Cs$_3$PrN$_2$ (#72)
functional: r2SCAN
enthalpy of formation: -0.13 eV atom⁻¹

MnFe$_6$In$_4$SnO$_{18}$ (2$\bar{1}$$\bar{1}$1) surface (#149)
functional: r2SCAN+U
remark: may be polar
surface formation energy: 1.32 J m-2

MnFe$_7$B$_4$ (#38), double counting: fixed, bands: pbesol, kelvin: 600
functional: PBEsol+DMFT at 600 K with a fixed double counting, paramagnetic
PM-state E$_{gap}$ (DMFT): 0.0 eV
DMFT mass enhancement: 2.55
linear specific-heat coefficient γ (DMFT, per f.u.): 183.1 mJ/(mol K²)
long-time local moment from DMFT: 1.52 Bohr magnetons
DMFT instantaneous local magnetic moment: 2.44 Bohr magnetons

SrV$_3$NSe$_4$ (#10)
functional: HSE06
remark: the magnetic order is undecided
largest atomic magnetic moment: 1.87 Bohr magnetons
saturation magnetization: 0.12 T